First-principles data

Task: estimate the PBEsol result for GeRh2SiSr [I4mm, No. 107].
Answer: formation energy -0.9 eV/atom

Task: estimate the HSE06 result for FeMn3Pt4 [P4/mmm, No. 123] (remark: not the ground state; doubtful: it includes the strain energy of another functional's geometry).
Answer: formation energy -0.7 eV/atom

Q: What does HSE06 give for GeHf2 [I4/mcm, No. 140]?
A: The density of states within about 0.2 eV of the Fermi energy is 0.344 states/eV per atom.

Q: What does OFR2 give for MnMo2 [I4/mmm, No. 139] (remark: not the ground state)?
A: The volume is 14 Å3/atom.

Q: What does r2SCAN give for Mg4Sr3Y [P4/mmm, No. 123]?
A: The bulk modulus K is 25 GPa.

Q: What does r2SCAN give for Co4GePtSi4V2 [I4mm, No. 107] (at 2.5 GPa)?
A: The volume is 12 Å3/atom.

Task: estimate the PBEsol result for BiLiO6Sc2 [R3, No. 146] (R3 ordering, 25% unlike pairs).
Answer: E_rel (reference: R3 ordering, 100% unlike pairs) -15.19 meV/atom

Q: What does r2SCAN give for CoTa2 [I4/mcm, No. 140] (+2% biaxial strain parallel to (110))?
A: The (110) out-of-plane strain is -2.284 %.